First-principles data

Compound	Space group	Case	Method	Ionization energy [eV]
SnSi3C2Ge2	P3m1	(11-20) surface plane, 7.2 Å film	r2SCAN	4.96
Cs2TlSb	Imm2	(100) surface, 11.5 Å film	PBEsol	2.15